| Formula | Case | Method | Remark | Result |
|---|---|---|---|---|
| a free-standing (001) film of 6 cation layers cut from polar orthorhombic (Pca21) Hf0.5Zr0.5O2 | polar axis c, Hf and Zr in alternate planes, with 1 × (O added as a peroxide) on each face per 26 Å² cell, faces named by its polarization as cut | HSE06 on r2SCAN+rVV10 geometries | not checked against measurements; the film left that phase as it relaxed, and what it became depends on the search; rough, as the bare film leaves this phase | oxygen adsorption energy E$_{ads}$ per adatom in the peroxo configuration, with respect to the clean film and O$_2$ (exothermic if negative) 0.302 eV |
| free-standing ZrO$_2$ slab (parent phase: non-polar orthorhombic Pbcn, orientation: (100), cation layers: 6) | indexed on a 5.0 × 5.6 × 5.2 Å cell, with 2 H2O taken up on each face per 29 Å² cell | r2SCAN on r2SCAN+rVV10 geometries | the same calculation in r2SCAN+rVV10 missed its lab check; the Pbcn crystal isn't quite a minimum; the bare film is only metastable | mean H$_2$O uptake energy per molecule, relative to the adsorbate-free film (negative if downhill) -2.009 eV |
| free-standing HfO$_2$ slab (parent phase: polar orthorhombic Pca21, orientation: (001), cation layers: 2) | polar axis c, 1×2 cell, with 1 × (O²⁻ added on the positive face and O²⁻ taken off on the negative face) per 52 Å² cell, faces named by its polarization as cut | PBEsol on r2SCAN+rVV10 geometries | not checked against measurements; the film left that phase as it relaxed, and what it became depends on the search; rough, as the bare film leaves this phase | ΔE per added surface charge pair vs. the bare slab (ΔE < 0 is favorable) -1.033 eV |